* the reaction CCHCO* → CHC* + CO* on Ru(10-15): r2SCAN+rVV10//rev-vdW-DF2 (remark: not checked against measurements) reaction energy with each species adsorbed separately -1.16 eV